When the (110) surface of CoAgCu4 (P4mm) (3.7 Å film) is calculated with HISS, the E$_{vac}$ − E$_F$ is 4.54 eV.
When the point defect Br$_{\mathrm{S}}$ in a sheet of YZnPS (1-in-8 replacement) is calculated with PBEsol (remark: doubtful), the E$_{vac}$ − E$_F$ is 4.72 eV.